Simulation summary

OH-terminated a-SiO2, 4.1 OH/nm², etch step (*O)2Si(OH)2 + H2O(g) → (*O)Si(OH)3 + *OH (H2O breaking the Si-O back bond), Si site, starting Si-O bonds (Å): 1.60, 1.63, 1.64, 1.64, cell 1.45 nm² / r2SCAN+rVV10 (remark: one patch of a glass that a learned potential made; one site of one small amorphous model; the surface is metastable, as it has a lower form) / r(Si-O) at the TS, bond formed 1.76 Å / r(O-H) at the TS, bond formed 1.39 Å / O-H separation at the saddle point (bond broken in the reaction) 1.06 Å / Si-O separation at the saddle point (bond broken in the reaction) 2.14 Å / lower bound on ν‡, the imaginary frequency at the saddle point 323 cm-1
single N-for-O substitution in a low-density model of amorphous InGaZnO4 at 5.24 g/cm³, at an O position whose bonds measured 2.02 and 2.04 Å to Zn and 2.22 and 2.23 Å to In before the defect was created / HSE06 (relaxed in HSE06) (remark: a learned potential made the glass; not checked against measurements, and a related check on crystals missed; the RPA puts such levels lower in energy; one site in one model; includes a lasting rearrangement of the glass) / transition level (1+/1−) below E_c 1.13 eV
surface reaction Al(CH3CH(CH2)CH3)2(Me-amd)(ads) → Al(CH3CH(CH2)CH3)2(ads) + Me-amd(ads) on IrAl(110) with Al/Ir termination, Me-amd: N,N'-dimethylacetamidinate / RPBE//rev-vdW-DF2 (remark: the saddle has no imaginary mode on a rigid slab; the top lies below the separated reactants or products) / forward barrier E_a,fwd, referenced to the adsorbed reactant -0.05 eV / saddle-point energy with respect to the gaseous reactant 0.03 eV
β-Si3N4 (0001) with surface densities of 6.0 nm⁻² for NH2 and 6.0 nm⁻² for NH, Si atom (in Cl5Si2; bonded to 2 Cl and Si, and to N of the surface) of the adsorbed product of the step N-H* + Si2Cl6 → N-Si(SiCl3)Cl2* + HCl (SiCl3 = trichlorosilyl), coverage 0.67 × 10¹⁴ cm⁻² / PBEsol ΔSCF on r2SCAN+rVV10 geometries (remark: its lab check passed, but had no case like this; the product may have lower forms) / Si 2p3/2 binding energy (referenced to the vacuum level of the adsorbate-free surface, calibrated to one measured line) 106.47 eV / ΔBE(Si 2p3/2) vs. the substrate peak 1.92 eV